Compound  Symmetry  System  Theory  Remark  Result
TiSi5C6  P3m1, no. 156  [11-20] axis strained by +1%, remaining dimensions unchanged  PET-OMat-S (machine-learned potential)  -  strain energy per atom 1.385 meV atom⁻¹; stress along the uniaxial loading direction (positive for tension) 4.015 GPa
Zr4InAlC2  P-6m2, no. 187  -  GGA-PBE  -  crystal density 6.131 g cm⁻³; mean nearest-neighbor separation 2.504 Å; lattice parameter a 3.342 Å; unit-cell edge length c 14.86 Å; mean distance between the indium site and the 12 closest atoms 3.272 Å
WSi3O8  C2, no. 5  [001] axis strained by +2%, remaining dimensions unchanged  HSE06@PBE  -  calculated E_g 2.63 eV
In2GaAs3  Imm2, no. 44  -  PET-MAD-S 1.6 (machine-learned potential)  without LO-TO splitting  highest-frequency Γ mode without LO–TO splitting 241 cm⁻¹